First-principles data

crystal & case & theory & remark & binding energy offset of the gallium 2p3/2 photoemission peak from the substrate's own peak [eV] \\
\hline
bare amorphous InGaZnO4 & surface Ga atom (bonded to 3 O, and to C of the adsorbate; 1.2 Å below the adsorbate-free surface's top heavy atom) beside intact adsorbed CF2, coverage 0.86 per nm² & HSE06 ΔSCF on r²SCAN+rVV10 geometries & its lab check passed, but had no case like this; one small patch, and a learned potential made the glass; at best metastable, as a reacted form is lower; a bond of the surface opens & 0.31 \\